PBEsol ΔSCF on HSE06 geometries run on monoclinic HfO2(001)/amorphous SiO2 stack, Hf atom (bonded to 5 O at 1.97 to 2.20 Å; 2.0 Å from the defect's centre; 1.8 Å into the monoclinic HfO2 from the interface) at an O vacancy (charge -2; 3.5 Å into the monoclinic HfO2 from the interface) in a stack (remark: atoms' shifts narrowly missed their lab check; one small model of the interface; the frozen core made Hf's shifts 21% too large in test molecules) finished: Hf 4f BE shift vs. the same atom without the defect = -1.91 eV, initial-state part of the defect-induced Hf 4f BE shift (same atom, with vs. without the defect) = -1.10 eV, final-state contribution to the Hf 4f core-level shift relative to the same atom without the defect = -0.81 eV